Crystal & Symmetry & Method & Mass per unit volume [g/cm³] & Mean nearest-neighbor separation [Å] & Cell parameter a [Å] & b lattice parameter [Å] & Lattice parameter c [Å] & Lattice angle β of the conventional cell [deg] \\
\hline
Cd$_3$Mg$_3$S$_3$Se$_2$Te & Cm & r2SCAN & 4.092 & 2.530 & 18.39 & 4.246 & 8.466 & 103.5 \\